Simulation summary

| Crystal | Space group | System | Method | Remark | Top optical phonon [cm-1] |
|---|---|---|---|---|---|
| ordered Ta₀.₅Nb₀.₅P | Imm2 | -2% biaxial strain in the (010) plane | DFT-r2SCAN | without LO-TO splitting | 413 |
| ordered In₀.₅Al₀.₅Sb | P4̄m2 | -1.5% biaxial strain in the (001) plane | DFT-PBEsol | without LO-TO splitting | 317 |